orthorhombic PbCsIClBr (Pmmm)
functional: PBEsol+D3
remark: doubtful: it includes the strain energy of another functional's geometry
ΔE$_{mix}$ vs. P4/mmm CsPbCl$_2$Br and P4/mmm CsPbI$_2$Br: 11.50 meV atom⁻¹